Computed values

CaF2 in Fm-3m, Ir on Ca's site; r²SCAN (remark: this charge state isn't settled); r_min(Ir–Ca), charge state q = -5: 2.62 angstrom; Ir displacement from the ideal lattice site, charge state -5: 1.26 angstrom